Computed values

1. pyrochlore Ca₂Ir₂O₇: DFT-r2SCAN SOC-corrected cohesive energy 5.17 eV atom⁻¹